## TaVN (P3m1), (11-20) surface, 4.5 Å film
optPBE-vdW results
remark: doubtful: it includes the strain energy of another functional's geometry
specific surface energy: 2.87 J/m^2

## NaAlPb2O6 (R3), Pd substitutional on Na (PdNa), 1 of 4 replaced
AM05 results
remark: doubtful: the moment doesn't fit the electron count, so bands are partly filled on this k-mesh
net spin magnetic moment per cell: 1.594 Bohr magnetons
max. atomic spin moment ms: 1.144 Bohr magnetons

## WMoS2Te2, neutral S antisite on the Te site (STe) (next to 2 Mo and 1 W) in a sheet, supercell size: 36 atoms
HSE12s results
remark: doubtful
ionization energy: 4.85 eV

## (001) Au3Ag2Zn2 surface (C2/m), film thickness 18.9 Å
HSE06 results
mean density of states in a window of roughly ±0.2 eV centred on EF: 0.266 states/eV per atom

## ScAuAg (I4mm)
PET-OMat-S (machine-learned potential) results
lowest q = 0 optical phonon frequency ν_opt (minus sign if imaginary): 103.4 cm⁻¹

## Pt3Se4Te2, two-dimensional crystal
HSE06 results
calculated largest energy gap near the Fermi level: 1.628 eV
calculated energy of the lowest unoccupied state relative to the highest occupied state: 1.628 eV

## (010) RhAsTe surface (P2_1/c), film thickness 9.3 Å
r²SCAN results
⟨dNN⟩: 2.468 Å
film thickness (nucleus to nucleus): 7.948 Å
shortest interatomic distance: 2.365 Å

## SrBi2O4 (C2/m), P substitutional on O (PO) (site 2 of 4), 1 of 16 replaced
TASK results
net spin magnetic moment per cell: 0.999 Bohr magnetons
max. atomic spin moment ms: 0.390 Bohr magnetons

## (100) Fe5Ir surface (Cmmm), film thickness 4.0 Å
HISS results
remark: doubtful: it includes the strain energy of another functional's geometry
specific surface energy: 2.12 J/m^2

## Ba2PdZn3Ga4 (P-4m2), neutral Ba vacancy, 30-atom cell
optB88-vdW results
mean density of states in a window of roughly ±0.4 eV centred on EF: 0.466 states/eV per atom

## Ba2TiRuO6 (Cmmm)
r²SCAN results
cell length a: 7.993 Å
b-axis length: 7.994 Å
unit-cell edge length c: 4.002 Å

## TaMo3Ge4Si4 (Pm)
PET-OMAD-S (machine-learned potential) results
formation energy per atom: -0.38 eV per atom

## Ir3Co11 (P-6m2)
GGA-PBEsol results
cell length a: 2.569 Å
unit-cell edge length c: 28.02 Å

## SrIrNiSb2, (100)-cut slab, around 11 Å in thickness, indices relative to the ordered structure's axes, outermost Ir exchanged for Rh
optB88-vdW results
mean density of states in a window of roughly ±0.2 eV centred on EF: 0.657 states/eV per atom

## (001) Zr4CuSe4S4 surface (F-43m), film thickness 10.4 Å
GGA-PBEsol results
WF: 4.76 eV

## YInO3 (P6_3cm), Ta substitutional on Y (TaY) (site 2 of 2), 1 of 6 replaced
GGA-PBEsol results
cell length a: 6.214 Å
unit-cell edge length c: 12.36 Å
avg. dopant–NN distance (7 neighbors): 2.121 Å
relative variation of the volume per atom: -0.680 %